Calculated properties

SbGaBr6 (R-3) was studied in SevenNet-0 (machine-learned potential), where its Voigt–Reuss–Hill shear modulus equals 11.13 GPa, its VRH-averaged elastic modulus E equals 25.88 GPa, its C11 equals 22.52 GPa, its C12 equals 0.44 GPa, its C13 equals 10.34 GPa and its C33 equals 39.98 GPa.

Within SevenNet-0 (machine-learned potential), CrMo6Nb (Cmmm, no. 65) is found to have a Voigt–Reuss–Hill shear modulus of 34.23 GPa, a VRH-averaged elastic modulus E of 97.86 GPa, a VRH Poisson's ratio of 0.429, a longitudinal acoustic velocity (polycrystalline average) of 5.404 km s⁻¹, a speed of sound (shear waves, polycrystal) of 1.901 km s⁻¹ and a Debye temperature ΘD from the average sound velocity of 256.4 K.